Calculated properties

compound  symmetry  case  theory  result
TaAsO5  Pnma  -  PBE  lattice constant a 11.80 Å; lattice constant b 5.569 Å; lattice constant c 6.952 Å; density 4.885 g/cm³; mean distance to the nearest neighbour 1.760 Å; mean distance from Ta to its 6 nearest neighbours 1.981 Å
Si3C2Ge  I-4m2  B_C center, 1 in 10  PBEsol  lattice constant a 3.254 Å; lattice constant c 15.02 Å; mean distance from the doped site to its 4 nearest neighbours 1.974 Å; change in volume per atom 1.217 %